Simulation summary

r2SCAN gives LiZnVO4 (Imma) an electronic band gap at the r2SCAN level without SOC of 3.00 eV.